Computed values

thallium yttrium gold chloride Tl2YAuCl6 [Fm-3m, no. 225] by GGA-PBE → CBM effective mass 0.49 mₑ
ordered Sn0.5Si0.5O2 [Cmmm, no. 65], +1% (001) biaxial strain by PBEsol+D3(BJ) → CBM effective mass 0.27 mₑ
magnesium zinc oxide MgZn2O3 [C2/m, no. 12], ε = +1.6% along [100], all other strain components zero by LDA → CBM effective mass 0.24 mₑ
ScInSi2O7 [C2, no. 5] by GGA-PBE → CBM effective mass 0.53 mₑ
RbSnBr3 [Pm-3m], -1% biaxial strain in the (111) plane by PBE+D3(BJ)+SOC (remark: doubtful: the gap is so narrow that the bands may be inverted) → CBM effective mass 0.06 mₑ
ordered CsCl0.5Br0.5 [R-3m, no. 166] by GGA-PBEsol → CBM effective mass 0.38 mₑ
ordered Ba0.5Sr0.5HfO3 [P4/mmm, no. 123] by GGA-PBEsol → CBM effective mass 0.46 mₑ
lead cadmium selenide PbCd5Se6 [P3m1, no. 156] by GGA-PBE → CBM effective mass 0.16 mₑ
matlockite-type BaFI, ε = -2.25% along [110], all other strain components zero by PBE+D3(BJ) → CBM effective mass 0.44 mₑ
K2Sn2AsSb [P3m1], +1% uniaxial strain along [1-100] by GGA-PBE (remark: doubtful: the gap is so narrow that the bands may be inverted) → CBM effective mass 0.98 mₑ
ordered InSe0.5S0.5 [P3m1, no. 156], at 4.5 GPa by rev-vdW-DF2 → CBM effective mass 0.09 mₑ
Ge3SnZr2O9 [Cmmm, no. 65], at 12 GPa by vdW-DF-C09 → CBM effective mass 0.37 mₑ